Simulation summary

According to harmonic transition-state theory on optB88-vdW//rev-vdW-DF2, the reaction CH3O* → CH3* + O* on Al-terminated θ-CuAl2(001) (remark: the same calculation in rev-vdW-DF2 missed its lab check on barriers) has a lg(k_fwd/s⁻¹) at 200 °C of 3.7, a lg(k_fwd/s⁻¹) at 300 °C of 5.5, a lg(k_fwd/s⁻¹) at 400 °C of 6.8 and a lg(k_rev/s⁻¹) at 300 °C, site-normalised, unit coverages of -9.3.

At the harmonic transition-state theory on optB88-vdW//rev-vdW-DF2 level, the reaction acac* → CH3C(O)CHC(CH2)O* + H* on Ni(111) (acac: acetylacetonate) (remark: the same calculation in rev-vdW-DF2 missed its lab check on barriers) shows a lg(k_fwd/s⁻¹) at 200 °C of 7.0, a lg(k_fwd/s⁻¹) at 300 °C of 8.2, a lg(k_fwd/s⁻¹) at 400 °C of 9.0 and a lg(k_rev/s⁻¹) at 300 °C, site-normalised, unit coverages of 7.2.

According to harmonic transition-state theory on RPBE//rev-vdW-DF2, CH2OH(ads) → CH2(ads) + OH(ads) on mixed-terminated (Hf/N) HfN(100) (remark: the program warned about an electronic state) has a lg(k_fwd/s⁻¹) at 200 °C of 9.2, a lg(k_fwd/s⁻¹) at 300 °C of 10.0, a lg(k_fwd/s⁻¹) at 400 °C of 10.5 and a lg(k_rev/s⁻¹) at 300 °C, site-normalised, unit coverages of -2.7.

At the harmonic transition-state theory on RPBE//rev-vdW-DF2 level, the reaction Al(CH3)2(Cp)* → Al(CH3)2* + (Cp)* on Al/Co-terminated CoAl(110) (remark: a lower path, on which other bonds change too, may exist; further bonds break past the saddle; the reactant is unbound in this method, so this means little) shows a lg(k_fwd/s⁻¹) at 200 °C of 10.8, a lg(k_fwd/s⁻¹) at 300 °C of 11.1 and a lg(k_fwd/s⁻¹) at 400 °C of 11.3.